Calculated properties

r²SCAN run on CsK4GeO4(NH2) (C2) finished: net magnetization = 0.00 μB/atom